1. otherwise H-covered Si(110), band of the torsion of SiH bonded to Si (mixed with the bend of H bonded to two Si; one mode per cell) at the reacting site after the step SiH3* → SiH* + H2(g) (at two bonded surface atoms (Si-SiH3 and Si-H)), 1.3 nm² cell: rev-vdW-DF2 (remark: not checked against measurements; the product may have lower forms) infrared band strength per cell for out-of-plane polarisation 1.9 km/mol
2. α-quartz SiO2(0001) with 9.7 geminal silanols per nm², band of the bend of OH bonded to Si (mixed with the antisymmetric Si-O stretch of OH bonded to Si; motion of the slab's own bonds; the lower in wavenumber of 2 such; 5 modes per cell), simulation cell of 1.4 nm²: PBEsol (remark: not checked against measurements; rough, from few k-points) in-plane IR intensity per cell (x + y) 530 km/mol